Computed values

LAK on r2SCAN geometries gives an O atom (bonded to 2 In and 1 Zn; to 3 In and 1 Zn without the defect; 1.61 Å from the defect) at an O vacancy holding two H (charge +2; as one H on metal and a hydroxyl; the missing O was bonded to 2 In, 1 Ga and 1 Zn; nearest metals In at 1.6 Å, Ga at 2.4 Å, In at 2.5 Å, Zn at 2.8 Å and In at 3.7 Å) in amorphous In-Ga-Zn oxide (In:Ga:Zn = 4:1:1) (remark: such values missed their lab check; a learned potential made the glass) an electric quadrupole coupling constant C_Q of the O-17 nucleus of -2.02 MHz.

HSE06 on r2SCAN geometries gives an O atom (bonded to 1 In, 1 Ga and 2 Zn; 2.70 Å from the defect) at an O vacancy holding one H (charge -1; as H on metal; the missing O was bonded to 2 In and 2 Zn; nearest metals Zn at 1.8 Å, In at 2.1 Å, Zn at 2.1 Å, In at 2.4 Å and Ga at 3.3 Å) in non-crystalline InGaZnO$_{4}$ formed by cooling at 270 kelvin per picosecond (remark: such values missed their lab check; a learned potential made the glass; it may ionize in a larger cell; metals trap two of the electrons, and in HSE06 such forms are almost never as stable as charge +1) an electric quadrupole coupling constant C_Q of the O-17 nucleus of 4.89 MHz.

HSE06 on r2SCAN geometries predicts that an O atom (bonded to 1 In, 1 Ga and 2 Zn at 1.86 to 2.35 Å) in amorphous oxide with a metal composition of In:Ga:Zn = 1:3:6 (defect-free quenched configuration #1) (remark: such values missed their lab check; a learned potential made the glass) has an electric quadrupole coupling constant C_Q of the O-17 nucleus of -2.97 MHz.

DFT (r2SCAN) predicts that an O atom (neighbours Ga at 1.83 Å (which has 4 O), Zn at 1.86 Å (4 O), In at 2.08 Å (5 O); 3.05 Å from the defect) at an O vacancy holding one H (charge +1; as H on metal; the missing O was bonded to 2 In, 1 Ga and 1 Zn; nearest metals In at 2.0 Å, In at 2.2 Å, Ga at 2.3 Å, Zn at 2.9 Å and Ga at 3.3 Å) in amorphous oxide with a metal composition of In:Ga:Zn = 3:1:2 (remark: such values missed their lab check; a learned potential made the glass) has an electric quadrupole coupling constant C_Q of the O-17 nucleus of 5.28 MHz and a η$_{Q}$ of 0.26.

LAK on r2SCAN geometries predicts that an O atom (bonded to 3 In and 1 Zn; 3.55 Å from the defect) at an O vacancy holding two H (charge +2; as one H on metal and a hydroxyl; the missing O was bonded to 2 In, 1 Ga and 1 Zn; nearest metals In at 2.1 Å, Zn at 2.2 Å, In at 2.2 Å, Ga at 2.4 Å and Ga at 3.7 Å) in amorphous oxide with a metal composition of In:Ga:Zn = 10:1:1 (remark: such values missed their lab check; a learned potential made the glass) has an electric quadrupole coupling constant C_Q of the O-17 nucleus of 2.58 MHz.

HSE06 on r2SCAN geometries gives an O atom (bonded to 2 In and 2 Ga; 2.83 Å from the defect) at an O vacancy (charge 0; the missing O was bonded to 1 In and 2 Ga; nearest metals In at 1.5 Å, Ga at 1.8 Å, Ga at 2.5 Å, Ga at 3.4 Å and Ga at 3.7 Å) in amorphous indium gallium oxide with an atomic In:Ga ratio of 1:5 (remark: such values missed their lab check; a learned potential made the glass) an electric quadrupole coupling constant C_Q of the O-17 nucleus of -2.88 MHz.

LAK on r2SCAN geometries gives an O atom (bonded to 2 In and 2 Zn at 1.97 to 2.23 Å) in amorphous oxide with a metal composition of In:Ga:Zn = 2:1:3 (defect-free quenched configuration #2) (remark: such values missed their lab check; a learned potential made the glass) an electric quadrupole coupling constant C_Q of the O-17 nucleus of 5.29 MHz.

r2SCAN with semicore states gives an O atom (bonded to 4 Zn at 1.94 to 2.32 Å) in amorphous indium zinc oxide with an atomic In:Zn ratio of 1:3 (defect-free quenched configuration #4) (remark: such values missed their lab check; a learned potential made the glass) an electric quadrupole coupling constant C_Q of the O-17 nucleus of -2.13 MHz.

DFT (r2SCAN) gives an O atom (bonded to 1 In, 1 Ga and 1 Zn; 3.28 Å from the defect) at an O vacancy holding two H (charge +2; as one H on metal and a hydroxyl; the missing O was bonded to 3 In and 1 Zn; nearest metals Zn at 1.8 Å, In at 2.1 Å, In at 2.4 Å, In at 2.4 Å and Ga at 3.8 Å) in amorphous oxide with a metal composition of In:Ga:Zn = 2:1:1 (remark: such values missed their lab check; a learned potential made the glass) an electric quadrupole coupling constant C_Q of the O-17 nucleus of 4.66 MHz and a η$_{Q}$ of 0.55.

HSE06 on r2SCAN geometries predicts that an O atom (bonded to 2 In and 2 Zn; 3.82 Å from the defect) at interstitial H (charge +1; as a hydroxyl; nearest metals Zn at 2.5 Å, Zn at 2.6 Å, Zn at 2.6 Å, Zn at 2.7 Å and Zn at 2.7 Å) in amorphous indium zinc oxide with an atomic In:Zn ratio of 1:1 (remark: such values missed their lab check; a learned potential made the glass; the structure isn't a minimum in HSE06; includes a lasting rearrangement of the glass) has an electric quadrupole coupling constant C_Q of the O-17 nucleus of -2.05 MHz.

HSE06 on r2SCAN geometries predicts that an O atom (bonded to 2 In and 2 Zn; 3.07 Å from the defect) at an O vacancy (charge +2; the missing O was bonded to 1 In and 3 Zn; nearest metals In at 2.1 Å, Zn at 2.3 Å, Zn at 2.5 Å, Zn at 2.8 Å and Ga at 3.4 Å) in amorphous oxide with a metal composition of In:Ga:Zn = 1:1:2 (remark: such values missed their lab check; a learned potential made the glass) has an electric quadrupole coupling constant C_Q of the O-17 nucleus of -3.01 MHz.

HSE06 on r2SCAN geometries gives an O atom (bonded to 1 In, 1 Ga and 2 Zn; 3.74 Å from the defect) at an O vacancy holding two H (charge 0; as two H on metals; the missing O was bonded to 1 In and 2 Ga; nearest metals Ga at 1.8 Å, In at 2.1 Å, Ga at 2.5 Å, Zn at 3.3 Å and Ga at 3.4 Å) in amorphous oxide with a metal composition of In:Ga:Zn = 2:3:1 (remark: such values missed their lab check; a learned potential made the glass) an electric quadrupole coupling constant C_Q of the O-17 nucleus of 2.64 MHz.

LAK on r2SCAN geometries gives an O atom (bonded to 2 In and 2 Zn; 2.60 Å from the defect) at an O vacancy holding one H (charge +1; as H on metal; the missing O was bonded to 1 In, 1 Ga and 1 Zn; nearest metals In at 1.8 Å, Zn at 2.5 Å, Ga at 2.6 Å, In at 3.2 Å and Zn at 3.4 Å) in amorphous oxide with a metal composition of In:Ga:Zn = 1:1:4 (remark: such values missed their lab check; a learned potential made the glass) an electric quadrupole coupling constant C_Q of the O-17 nucleus of 3.03 MHz.

DFT (r2SCAN) predicts that an O atom (bonded to 2 In, 1 Ga and 1 Zn; to 2 In and 1 Zn without the defect; 3.06 Å from the defect) at an O vacancy holding two H (charge +2; as one H on metal and a hydroxyl; the missing O was bonded to 4 In; nearest metals In at 2.1 Å, In at 2.3 Å, In at 2.6 Å, In at 2.6 Å and In at 3.3 Å) in amorphous In-Ga-Zn oxide (In:Ga:Zn = 4:2:3) (remark: such values missed their lab check; a learned potential made the glass; the sign means little, as η is near 1) has an electric quadrupole coupling constant C_Q of the O-17 nucleus of -2.05 MHz and a η$_{Q}$ of 0.99.

LAK on r2SCAN geometries predicts that an O atom (bonded to 4 In; 3.74 Å from the defect) at interstitial H (charge +1; as a hydroxyl; nearest metals In at 2.9 Å, In at 2.9 Å, In at 2.9 Å, In at 3.1 Å and In at 3.1 Å) in amorphous form of In$_{2}$O$_{3}$ (remark: such values missed their lab check; a learned potential made the glass) has an electric quadrupole coupling constant C_Q of the O-17 nucleus of 2.40 MHz.

DFT (r2SCAN) predicts that an O atom (bonded to 1 In, 1 Ga and 2 Zn at 1.88 to 2.39 Å) in amorphous oxide with a metal composition of In:Ga:Zn = 1:2:1 (defect-free quenched configuration #2) (remark: such values missed their lab check; a learned potential made the glass; the sign means little, as η is near 1) has an electric quadrupole coupling constant C_Q of the O-17 nucleus of 2.14 MHz and a η$_{Q}$ of 0.98.